{"formula": "AcBiTe", "sg": "#129", "xc": "r2SCAN+D4", "formation enthalpy [eV/atom]": -1.4}